Computed values

Crystal, System, Method, Remark, "Mean ΔE_B(Pt 4f) (initial state, relative to the electrode-interior mean) [eV]", min. initial-state Pt 4f BE shift vs. the mean BE inside the electrode [eV], Highest platinum 4f core-level binding-energy shift (initial state) from the average over the interior of the electrode [eV]
Pt(111)/amorphous Al2O3/Pt(111) stack, model's 8 Pt atoms bonded to nine Pt and one Al in the electrode in a stack, PBEsol on r2SCAN geometries, atoms' shifts narrowly missed their lab check; one small model of the interface, -0.34, -0.43, -0.28
Pt(111)/amorphous HfO2/Pt(111) stack, model's 2 Pt atoms bonded to nine Pt and two Hf in the electrode in a stack, PBEsol on r2SCAN geometries, "atoms' shifts narrowly missed their lab check; one small model of the interface; the stack has a lower, rebuilt form", -0.39, -0.40, -0.38